DFT (r2SCAN) predicts that Ca2Nb2O7 (P-1) has a r2SCAN Eg w/o SOC of 4.61 eV. In the lab, Ca2Nb2O7 (phase not stated) shows a band gap of 4.3 eV (powder).